{"formula": "Pt5Ag2ZnB2", "sg": "P4/mbm", "xc": "r2SCAN", "N_5d(E_F) of Pt in states/(eV·Pt atom)": 0.24, "N_4d(E_F) of Ag in states/(eV·Ag atom)": 0.059, "N_3d(E_F) of Zn in states/(eV·Zn atom)": 0.011, "N_2p(E_F) of B in states/(eV·B atom)": 0.27}
{"formula": "Sc3Ni4As4", "sg": "Immm, No. 71", "xc": "r2SCAN", "N_3d(E_F) of Sc in states/(eV·Sc atom)": 0.35, "N_3d(E_F) of Ni in states/(eV·Ni atom)": 0.48, "N_4s(E_F) of As in states/(eV·As atom)": 0.019, "N_4p(E_F) of As in states/(eV·As atom)": 0.19}
{"formula": "La5Mg2In", "sg": "I4/mmm", "xc": "r2SCAN", "N_5d(E_F) of La in states/(eV·La atom)": 1.40, "N_4f(E_F) of La in states/(eV·La atom)": 0.13, "N_5s(E_F) of In in states/(eV·In atom)": 0.018, "N_5p(E_F) of In in states/(eV·In atom)": 0.69}
{"formula": "Fe2Ni2Cu", "sg": "C2/m, No. 12", "xc": "r2SCAN", "N_3d(E_F) of Fe in states/(eV·Fe atom)": 0.62, "N_3d(E_F) of Ni in states/(eV·Ni atom)": 0.51, "N_3d(E_F) of Cu in states/(eV·Cu atom)": 0.13}
{"formula": "Ca8Mg", "sg": "I4/mmm, No. 139", "xc": "r2SCAN", "N_3d(E_F) of Ca in states/(eV·Ca atom)": 0.81}
{"formula": "Ti6IrN4", "sg": "Cmcm, No. 63", "xc": "r2SCAN", "N_3d(E_F) of Ti in states/(eV·Ti atom)": 0.74, "N_5d(E_F) of Ir in states/(eV·Ir atom)": 0.37, "N_2p(E_F) of N in states/(eV·N atom)": 0.086}
{"formula": "Y2CoPt3Al4", "sg": "P-4m2, No. 115", "xc": "r2SCAN", "N_4d(E_F) of Y in states/(eV·Y atom)": 0.89, "N_3d(E_F) of Co in states/(eV·Co atom)": 0.70, "N_5d(E_F) of Pt in states/(eV·Pt atom)": 0.26, "N_3p(E_F) of Al in states/(eV·Al atom)": 0.52}
{"formula": "Au2Zn2In", "sg": "I4/mmm, No. 139", "xc": "r2SCAN", "N_5d(E_F) of Au in states/(eV·Au atom)": 0.073, "N_3d(E_F) of Zn in states/(eV·Zn atom)": 0.006, "N_5s(E_F) of In in states/(eV·In atom)": 0.19, "N_5p(E_F) of In in states/(eV·In atom)": 0.47}
{"formula": "Ti2Cr", "sg": "Cmcm, No. 63", "xc": "r2SCAN", "N_3d(E_F) of Ti in states/(eV·Ti atom)": 0.70, "N_3d(E_F) of Cr in states/(eV·Cr atom)": 0.41}
{"formula": "YSc2Ag2", "sg": "Cmcm", "xc": "r2SCAN", "N_4d(E_F) of Y in states/(eV·Y atom)": 1.14, "N_3d(E_F) of Sc in states/(eV·Sc atom)": 1.34, "N_4d(E_F) of Ag in states/(eV·Ag atom)": 0.077}
{"formula": "BaPd4Sn2", "sg": "I4/mcm, No. 140", "xc": "r2SCAN", "N_5d(E_F) of Ba in states/(eV·Ba atom)": 0.42, "N_4d(E_F) of Pd in states/(eV·Pd atom)": 0.23, "N_5s(E_F) of Sn in states/(eV·Sn atom)": 0.062, "N_5p(E_F) of Sn in states/(eV·Sn atom)": 0.56}
{"formula": "Lu2CoGe2", "sg": "C2/m, No. 12", "xc": "r2SCAN", "N_5d(E_F) of Lu in states/(eV·Lu atom)": 0.47, "N_4f(E_F) of Lu in states/(eV·Lu atom)": 0.003, "N_3d(E_F) of Co in states/(eV·Co atom)": 0.88, "N_4s(E_F) of Ge in states/(eV·Ge atom)": 0.012, "N_4p(E_F) of Ge in states/(eV·Ge atom)": 0.19}
{"formula": "Y4PtSn8", "sg": "Pmm2, No. 25", "xc": "r2SCAN", "N_4d(E_F) of Y in states/(eV·Y atom)": 0.45, "N_5d(E_F) of Pt in states/(eV·Pt atom)": 0.21, "N_5s(E_F) of Sn in states/(eV·Sn atom)": 0.036, "N_5p(E_F) of Sn in states/(eV·Sn atom)": 0.26}
{"formula": "Hg3PaCl6", "sg": "C2/m", "xc": "r2SCAN+rVV10", "N_5d(E_F) of Hg in states/(eV·Hg atom)": 0.004, "N_6d(E_F) of Pa in states/(eV·Pa atom)": 0.008, "N_5f(E_F) of Pa in states/(eV·Pa atom)": 0.076, "N_3p(E_F) of Cl in states/(eV·Cl atom)": 0.004}
{"formula": "Co6AlGe", "sg": "P4/mmm, No. 123", "xc": "r2SCAN", "N_3d(E_F) of Co in states/(eV·Co atom)": 0.39, "N_3p(E_F) of Al in states/(eV·Al atom)": 0.22, "N_4s(E_F) of Ge in states/(eV·Ge atom)": 0.050, "N_4p(E_F) of Ge in states/(eV·Ge atom)": 0.21}
{"formula": "Fe2Ni3Rh", "sg": "Cmmm, No. 65", "xc": "r2SCAN", "N_3d(E_F) of Fe in states/(eV·Fe atom)": 0.66, "N_3d(E_F) of Ni in states/(eV·Ni atom)": 0.44, "N_4d(E_F) of Rh in states/(eV·Rh atom)": 0.52}
{"formula": "TiCuSb", "sg": "I4/mmm, No. 139", "xc": "r2SCAN", "N_3d(E_F) of Ti in states/(eV·Ti atom)": 1.13, "N_3d(E_F) of Cu in states/(eV·Cu atom)": 0.098, "N_5s(E_F) of Sb in states/(eV·Sb atom)": 0.012, "N_5p(E_F) of Sb in states/(eV·Sb atom)": 0.16}
{"formula": "La2Pd5Zn5", "sg": "Pmmm, No. 47", "xc": "r2SCAN", "N_5d(E_F) of La in states/(eV·La atom)": 1.25, "N_4f(E_F) of La in states/(eV·La atom)": 0.087, "N_4d(E_F) of Pd in states/(eV·Pd atom)": 0.21, "N_3d(E_F) of Zn in states/(eV·Zn atom)": 0.013}
{"formula": "SmPdSn", "sg": "Pnma, No. 62", "xc": "r2SCAN", "N_5d(E_F) of Sm in states/(eV·Sm atom)": 0.67, "N_4d(E_F) of Pd in states/(eV·Pd atom)": 0.27, "N_5s(E_F) of Sn in states/(eV·Sn atom)": 0.028, "N_5p(E_F) of Sn in states/(eV·Sn atom)": 0.55}
{"formula": "SrPtAl9", "sg": "P6_3/mmc, No. 194", "xc": "r2SCAN", "N_4d(E_F) of Sr in states/(eV·Sr atom)": 0.26, "N_5d(E_F) of Pt in states/(eV·Pt atom)": 0.11, "N_3p(E_F) of Al in states/(eV·Al atom)": 0.18}
{"formula": "Nb2RhSi2", "sg": "P4/mbm", "xc": "r2SCAN", "N_4d(E_F) of Nb in states/(eV·Nb atom)": 1.08, "N_4d(E_F) of Rh in states/(eV·Rh atom)": 0.64, "N_3p(E_F) of Si in states/(eV·Si atom)": 0.046}
{"formula": "LaAg6In6", "sg": "Immm", "xc": "r2SCAN", "N_5d(E_F) of La in states/(eV·La atom)": 0.63, "N_4f(E_F) of La in states/(eV·La atom)": 0.095, "N_4d(E_F) of Ag in states/(eV·Ag atom)": 0.041, "N_5s(E_F) of In in states/(eV·In atom)": 0.061, "N_5p(E_F) of In in states/(eV·In atom)": 0.28}
{"formula": "Ca2PdPt4Si3", "sg": "P-4m2, No. 115", "xc": "r2SCAN", "N_3d(E_F) of Ca in states/(eV·Ca atom)": 0.29, "N_4d(E_F) of Pd in states/(eV·Pd atom)": 0.41, "N_5d(E_F) of Pt in states/(eV·Pt atom)": 0.48, "N_3p(E_F) of Si in states/(eV·Si atom)": 0.56}
{"formula": "Sc2FeAl3", "sg": "P6_3/mmc, No. 194", "xc": "r2SCAN", "N_3d(E_F) of Sc in states/(eV·Sc atom)": 0.98, "N_3d(E_F) of Fe in states/(eV·Fe atom)": 1.10, "N_3p(E_F) of Al in states/(eV·Al atom)": 0.19}
{"formula": "Cu2SnS3", "sg": "Imm2, No. 44", "xc": "r2SCAN", "N_3d(E_F) of Cu in states/(eV·Cu atom)": 0.019, "N_5s(E_F) of Sn in states/(eV·Sn atom)": 0.002, "N_5p(E_F) of Sn in states/(eV·Sn atom)": 0.001, "N_3p(E_F) of S in states/(eV·S atom)": 0.013}
{"formula": "Y2Hf4In3N3", "sg": "C2/c, No. 15", "xc": "r2SCAN", "N_4d(E_F) of Y in states/(eV·Y atom)": 0.45, "N_5d(E_F) of Hf in states/(eV·Hf atom)": 0.46, "N_5s(E_F) of In in states/(eV·In atom)": 0.035, "N_5p(E_F) of In in states/(eV·In atom)": 0.16, "N_2p(E_F) of N in states/(eV·N atom)": 0.053}
{"formula": "Co3SnB", "sg": "Pm-3m", "xc": "r2SCAN", "N_3d(E_F) of Co in states/(eV·Co atom)": 0.52, "N_5s(E_F) of Sn in states/(eV·Sn atom)": 0.027, "N_5p(E_F) of Sn in states/(eV·Sn atom)": 0.14, "N_2p(E_F) of B in states/(eV·B atom)": 0.15}
{"formula": "SrIrGeSi2", "sg": "I4mm, No. 107", "xc": "r2SCAN", "N_4d(E_F) of Sr in states/(eV·Sr atom)": 0.24, "N_5d(E_F) of Ir in states/(eV·Ir atom)": 0.38, "N_4s(E_F) of Ge in states/(eV·Ge atom)": 0.031, "N_4p(E_F) of Ge in states/(eV·Ge atom)": 0.32, "N_3p(E_F) of Si in states/(eV·Si atom)": 0.25}
{"formula": "BaSn2Te4", "sg": "I422, No. 97", "xc": "r2SCAN+rVV10", "N_5d(E_F) of Ba in states/(eV·Ba atom)": 0.085, "N_5s(E_F) of Sn in states/(eV·Sn atom)": 0.23, "N_5p(E_F) of Sn in states/(eV·Sn atom)": 0.096, "N_5s(E_F) of Te in states/(eV·Te atom)": 0.011, "N_5p(E_F) of Te in states/(eV·Te atom)": 0.29}
{"formula": "CrMnCoSi", "sg": "F-43m, No. 216", "xc": "r2SCAN", "N_3d(E_F) of Cr in states/(eV·Cr atom)": 0.61, "N_3d(E_F) of Mn in states/(eV·Mn atom)": 0.053, "N_3d(E_F) of Co in states/(eV·Co atom)": 0.39, "N_3p(E_F) of Si in states/(eV·Si atom)": 0.078}
{"formula": "PtCu2Au6", "sg": "C2/m, No. 12", "xc": "r2SCAN", "N_5d(E_F) of Pt in states/(eV·Pt atom)": 0.43, "N_3d(E_F) of Cu in states/(eV·Cu atom)": 0.11, "N_5d(E_F) of Au in states/(eV·Au atom)": 0.098}
{"formula": "Y2CrGaC", "sg": "P4/mmm", "xc": "r2SCAN", "N_4d(E_F) of Y in states/(eV·Y atom)": 0.59, "N_3d(E_F) of Cr in states/(eV·Cr atom)": 0.47, "N_4s(E_F) of Ga in states/(eV·Ga atom)": 0.019, "N_4p(E_F) of Ga in states/(eV·Ga atom)": 0.35, "N_2p(E_F) of C in states/(eV·C atom)": 0.12}